Simulation summary

Within HISS, the (11-20) surface plane of intermetallic HfAuZn4 in P6/mmm, no. 191 (4.3 Å film) is found to have a N(E) within ~0.2 eV of EF of 0.434 states/eV per atom. Within HSE06, the manganese cobalt antimonide MnCoSb in Fm-3m, no. 225 is found to have a N(E) within ~0.4 eV of EF of 0.325 states/eV per atom, a DOS spin polarization near EF of 14.53 % and a largest local magnetic moment (spin contribution) of 4.009 μ_B. Within r2SCAN+D3(BJ), BiSb3Se4Te2 in Cm, no. 8 is found to have an electron band mass of 0.13 mₑ. Within r2SCAN+D3(BJ)+SOC, Hg2ZnS3 in Cmc21 (remark: doubtful: it includes the strain energy of another functional's geometry) is found to have a formation energy of -0.5 eV/atom. Within PBEsol, Ba6AlGa3Ge2Si2 in P1 is found to have a formation energy of -0.5 eV/atom. The (100) surface plane of Cs2AgAuCl2Br4 in I4/mmm, no. 139 (7.5 Å film) was studied in r²SCAN, where its calculated Eg^dir equals 1.527 eV. Within PBEsol, W2SiGe3 in Amm2 is found to have a formation energy of 0.1 eV/atom. Within r²SCAN, intermetallic CuZnBi in F-43m, no. 216 is found to have a cell length a of 6.226 Å, a density ρ of 9.301 g/cm³, an avg. NN distance rNN of 2.696 Å and a shortest interatomic distance d_min of 2.696 Å. Within r²SCAN, a substitutional Re impurity at the Ge site (Re_Ge) in Cu2GeTe3 in Cm, no. 8 (1 in 5) is found to have a N(E) within ~0.4 eV of EF of 0.227 states/eV per atom. Within HSE06, a substitutional Br impurity at the S site (Br_S) in silver copper sulfide AgCuS in Cmcm, no. 63 (1 in 8) (remark: doubtful: it includes the strain energy of another functional's geometry) is found to have a substitution energy E_sub of 1.6 eV. The (001) surface of FeCoNi in Pnma (3.7 Å film) was studied in HSE06, where its calculated electronic band gap equals 0.0 eV. Within r²SCAN, V2MoAl in Ama2 is found to have a cell length a of 4.867 Å, a unit-cell edge length b of 6.729 Å, a lattice constant c of 6.931 Å, a density ρ of 6.579 g/cm³, an avg. NN distance rNN of 2.459 Å and a V–neighbour distance averaged over the 14 closest atoms of 2.814 Å. A neutral vacancy on the Al sublattice (V_Al) in intermetallic YPd3Al2 in P63/mmc, no. 194 (36-atom cell, from the pure elements) was studied in MACE-MPA-0 (machine-learned potential), where its formation energy equals 2.0 eV. Within r2SCAN+D3(BJ)-ATM, Se substituting for O (site 1 of 2) in ramsdellite TiO2 in Pnma (1 in 16) is found to have a substitution energy E_sub of 5.0 eV. The (100) surface of CeIr2Sn2 in P4/nmm (8.8 Å film) was studied in LDA, where its electron work function equals 4.4 eV. Within MACE-MPA-0 (machine-learned potential), a substitutional Ge impurity at the B site (Ge_B) (next to 2 P and 2 Sb) in B4P2AsSb in Pmm2, no. 25 (1 in 16) is found to have a substitution energy E_sub of 1.0 eV. A substitutional Ge impurity at the As site (Ge_As) (next to 1 Al and 3 Ga) in GaAl5As3Sb3 in P3m1, no. 156 (1 in 12) was studied in SG4, where its substitution energy E_sub equals 0.9 eV. The (11-20) surface plane of intermetallic Mg3Pd in P63/mmc, no. 194 (11.5 Å film) was studied in r2SCAN+SOC (remark: doubtful), where its N(E) within ~0.2 eV of EF equals 0.499 states/eV per atom. Within optB88-vdW, Bi substituting for Po in La2PoH4 in R-3m (1 in 4) (remark: doubtful: it includes the strain energy of another functional's geometry) is found to have a substitution energy E_sub of 1.5 eV. The (010) surface plane of Ga3Al2P4Sb in Imm2, no. 44 (7.9 Å film) was studied in HISS, where its calculated electronic band gap equals 1.4 eV. The (110) surface of Mg2ScZn in P4mm (13.3 Å film) was studied in HSE06, where its electron work function equals 3.5 eV. Within r²SCAN, intermetallic Hf5VAg4 in Cmmm, no. 65 is found to have a net magnetization of 0.0 Bohr magnetons per atom. Within vdW-DF-cx, the (110) surface plane of sodium aluminum fluoride NaAlF4 in Cmcm, no. 63 (3.5 Å film) (remark: doubtful: it includes the strain energy of another functional's geometry) is found to have a specific surface energy of 0.7 J m-2. A neutral As self-interstitial (As_i) in Ga5As4Sb in I-4, no. 82 (40-atom cell, from the pure elements) was studied in PBEsol, where its formation energy equals 2.9 eV. Within PBEsol, a substitutional H impurity at the O site (H_O) in nickel indium oxide Ni2InO4 in I41/amd, no. 141 (1 in 16) is found to have a cell length a of 5.956 Å, a lattice constant c of 8.480 Å, an average of the 4 shortest interatomic distances from the doping site of 1.967 Å and a change in average atomic volume of -0.503 %. Within TPSS, the (10-10) surface plane of potassium bismuth sulfide KBiS2 in P-3m1, no. 164 (3.5 Å film) (remark: doubtful: it includes the strain energy of another functional's geometry) is found to have a specific surface energy of 0.5 J m-2. The (010) surface of CaNi2P4 in Fddd (4.6 Å film) was studied in optPBE-vdW, where its electron work function equals 4.2 eV. Within HSE06, a substitutional Te impurity at the Br site (Te_Br) (next to 1 Fe) in cesium iron bromide Cs3FeBr5 in I4/mcm, no. 140 (1 in 20) is found to have a cell length a of 9.894 Å, a lattice constant c of 15.37 Å, a ⟨dNN⟩ at the dopant site of 2.433 Å and a change in average atomic volume of 1.094 %. Within PBEsol, In2PAs in Cm, no. 8 is found to have a V/N of 27 Å³/atom. A neutral vacancy on the Pt sublattice (V_Pt) (next to 2 Ge and 10 Pt) in platinum germanide Pt5Ge in C2/m, no. 12 (36-atom cell) was studied in r2SCAN+SOC, where its N(E) within ~0.4 eV of EF equals 0.698 states/eV per atom. Within HSE06, neutral B in an interstitial position (B_i) in calcium iridium palladium germanide Ca2Ir3PdGe4 in P-4m2, no. 115 (30-atom cell, from the pure elements) (remark: doubtful: it includes the strain energy of another functional's geometry) is found to have a formation energy of 1.2 eV. Within HSE06, the (001) surface plane of intermetallic Ca3InGa in Cmcm, no. 63 (10.5 Å film) is found to have a calculated electronic band gap of 0.0 eV.